First-principles data

At the HSE06 ΔSCF on r2SCAN geometries level, copper on a lattice site (Cu_Ge) in α-germanium (at the measured lattice, charge -3, atom: Ge with 1 Cu at 2.28 Å and 3 Ge at 2.45 to 2.46 Å, 2.3 Å from the defect) (remark: such values missed their lab check; one k-point can split like atoms by about 0.3 eV) shows a binding-energy shift of the Ge 2p photoemission peak from its position in the defect-free material of -1.30 eV.